Al$_5$Se$_8$, (001) surface slab, around 10 Å in thickness by LDA → calculated E$_g$ 0.00 eV
Ca4O3F2 (C2/m), S substituting for O (6-fold site), 1 in 9 by GGA-PBEsol → substitutional energy 2.62 eV
Ti$_2$S$_3$Se (Pm) by r²SCAN+D3(BJ) → mean atomic volume 19.8 Å³ per atom
Y$_3$SnTe$_2$ (C2/c), iodine at the tellurium position (ITe) (site 2 of 2), site fraction 1/12 by r²SCAN+D3(BJ) → substitutional energy 1.12 eV